{"formula": "disordered RuO2 layer on Ru(0001), with 3.8 OH per nm² (a model of ruthenium's native oxide)", "case": "reaction Hf(NMe2)4 → C8H23HfN4* + H* (by C-H scission; Hf(NMe2)4 = tetrakis(dimethylamido)hafnium), surface cell area 1.57 nm²", "xc": "rev-vdW-DF2//r2SCAN+rVV10", "remark": "r2SCAN+rVV10 missed its lab check on barriers; a structure isn't fully relaxed; includes a change of the surface's moments; includes a rearrangement of the surface; its electronic state is in doubt; one patch of a glass that a learned potential made", "activation barrier (from the adsorbed state) [eV]": 0.98}
{"formula": "β-phase Si3N4(0001) covered by 6.0 OH and 6.0 NH per nm²", "case": "reaction O-H* + SiMe2(NMe2)2 → O-SiMe2(NMe2)* + HNMe2 (SiMe2(NMe2)2 = bis(dimethylamino)dimethylsilane), surface cell area 1.50 nm²", "xc": "optB88-vdW//r2SCAN+rVV10", "remark": "r2SCAN+rVV10 missed its lab check on barriers; a lower path may exist; the slab has a lower form", "activation barrier (from the adsorbed state) [eV]": 0.78, "transition-state energy (relative to the separated reactants) [eV]": -0.36}
{"formula": "amorphous Si2N2O surface model with NH2, OH and NH groups at respective areal densities of 1.7, 3.4 and 3.4 nm⁻²", "case": "reaction O-H* + Si2H6 → O-SiH2(SiH3)* + H2, surface cell area 1.18 nm²", "xc": "ωB97M-V//r2SCAN+rVV10", "remark": "r2SCAN+rVV10 missed its lab check on barriers; its edge-sharing tetrahedra may be unusually reactive; one patch of a glass that a learned potential made; the slab has a lower form", "activation barrier (from the adsorbed state) [eV]": 1.62, "transition-state energy (relative to the separated reactants) [eV]": 1.06}
{"formula": "hydrogen-terminated Si(001)-2×1 surface", "case": "reaction Ga(CH3)3(g) + H* → Ga(CH3)2* + CH4(g) (exchange with a surface group; the two bonds swap partners) at a surface Si atom, cell area 2.36 nm²", "xc": "rev-vdW-DF2//r2SCAN+rVV10", "remark": "not checked against measurements", "activation barrier (from the adsorbed state) [eV]": 1.00, "transition-state energy (relative to the separated reactants) [eV]": 0.56, "reverse barrier (from the adsorbed products) [eV]": 1.65, "overall barrier (largest rise from any state to a later one, desorption included) [eV]": 1.00}
{"formula": "dehydrated surface of amorphous SiO2 bearing strained, exposed Si centers and 1.4 free OH groups per square nanometer", "case": "reaction PH3 → PH2* + H* (opening one of the surface's Si-O bonds), surface cell area 1.45 nm²", "xc": "r2SCAN+rVV10", "remark": "this method missed its lab check on barriers; one patch of a glass that a learned potential made; the slab has a lower form", "activation barrier (from the adsorbed state) [eV]": 0.93, "transition-state energy (relative to the separated reactants) [eV]": 0.27}
{"formula": "GaN (000-1) surface, 2×2, Ga adatoms, otherwise adsorbate-free", "case": "reaction AlCl3(g) → AlCl2* + Cl* (dissociative adsorption; AlCl2 goes to the N rest atom and Cl to the Ga adatom) at an adatom and the nearest rest atom (bare Ga and bare N), 1.05 nm² supercell", "xc": "RPBE//r2SCAN+rVV10", "remark": "r2SCAN+rVV10 missed its lab check on barriers", "activation barrier (from the adsorbed state) [eV]": 0.43, "transition-state energy (relative to the separated reactants) [eV]": -2.54, "reverse barrier [eV]": 1.04}
{"formula": "bare Cu(111)", "case": "reaction HBpin → C6H12BO2* + H* (by C-H scission; HBpin = pinacolborane), 0.88 nm² cell", "xc": "optB88-vdW//r2SCAN+rVV10", "remark": "r2SCAN+rVV10 missed its lab check on barriers", "activation barrier (from the adsorbed state) [eV]": 1.53, "transition-state energy (relative to the separated reactants) [eV]": 0.93}
{"formula": "bare TiN(100)", "case": "reaction Ru(dmbd)(CO)3 → RuC9H10O3* (in which its C bonds to the surface's N; Ru(dmbd)(CO)3 = tricarbonyl(2,3-dimethylbutadiene)ruthenium), 1.16 nm² cell", "xc": "optB88-vdW//r2SCAN+rVV10", "remark": "r2SCAN+rVV10 missed its lab check on barriers", "activation barrier (from the adsorbed state) [eV]": 0.72, "transition-state energy (relative to the separated reactants) [eV]": -0.80}
{"formula": "(100) surface of Si0.5Ge0.5 in the 2×1 reconstruction with one H at each end of every dimer", "case": "etch step (*Ge)(*Si)Si(OH)2 + H2O(g) → (*Ge)Si(OH)3 + *SiH (H2O breaking the Si-Si back bond; once the site has reacted with 1 H2O), at the Si that starts bonded to O at 1.64, O at 1.65, Si at 2.36 and Ge at 2.41 Å, whose 2.36 Å bond breaks, 1.22 nm² cell", "xc": "rev-vdW-DF2//r2SCAN+rVV10", "remark": "r2SCAN+rVV10 missed its lab check on barriers; one random arrangement of the alloy", "activation barrier (from the adsorbed state) [eV]": 1.28, "transition-state energy (relative to the separated reactants) [eV]": 0.81, "reverse barrier [eV]": 1.62}
{"formula": "clean Ge(001)-(2×1)", "case": "reaction PH3(g) → PH2* + H* (dissociative adsorption) at neighbouring atoms of two dimers in one row (bare Ge and bare Ge), 2.56 nm² supercell", "xc": "rev-vdW-DF2//r2SCAN+rVV10", "remark": "r2SCAN+rVV10 missed its lab check on barriers", "activation barrier (from the adsorbed state) [eV]": 0.66, "transition-state energy (relative to the separated reactants) [eV]": -0.17, "reverse barrier [eV]": 0.85}
{"formula": "a-Al2O3 with a surface OH coverage of 7.2 per nm²", "case": "reaction ethanedithiol → C2H5S2* + H* (by S-H scission; ethanedithiol = 1,2-ethanedithiol), surface cell area 1.11 nm²", "xc": "r2SCAN+rVV10", "remark": "this method missed its lab check on barriers; one patch of a glass that a learned potential made; the slab has a lower form", "activation barrier (from the adsorbed state) [eV]": 0.69, "transition-state energy (relative to the separated reactants) [eV]": -0.37}
{"formula": "bare W(110) slab", "case": "reaction Ru(tmm)(CO)3 → C7H5O3Ru* + H* (by C-H scission; Ru(tmm)(CO)3 = tricarbonyl(trimethylenemethane)ruthenium), surface cell area 1.13 nm²", "xc": "r2SCAN+rVV10", "remark": "this method missed its lab check on barriers; the adsorbed molecule has a nearly broken bond", "activation barrier (from the adsorbed state) [eV]": 0.35}